Calculated properties

r2SCAN predicts that tetragonal TlPaOS2 in P4/mmm has a minimum protactinium–oxygen bond distance d_min of 2.09 angstrom, a minimum protactinium–sulfur bond distance d_min of 2.68 angstrom and a minimum thallium–sulfur bond distance d_min of 3.40 angstrom.

When CuInSe2 (I-42d) is measured, the bulk modulus is 62 GPa (chalcopyrite). r2SCAN predicts that chalcopyrite CuInSe2 in I-42d has a bulk modulus of 61 GPa.